Calculated properties

Within LC-ωPBE, AsCl5 (P21/c, monoclinic) (on the lattice of SbCl5) is found to have a computed band gap Eg of 8.2 eV. C2CuN2Se2 (C2/m, monoclinic) (at 0.5 GPa) was studied in optB88-vdW, where its computed band gap Eg equals 0.0 eV. C26H18N4Ni (Cmc21) was studied in revPBE0 (remark: doubtful: the k-mesh, or the interpolation on it, may be too coarse), where its computed band gap Eg equals 2.8 eV. Within optB88-vdW, RbAlP (C2/m, monoclinic) (+0.8% uniaxial strain along [010]) is found to have a computed band gap Eg of 0.7 eV.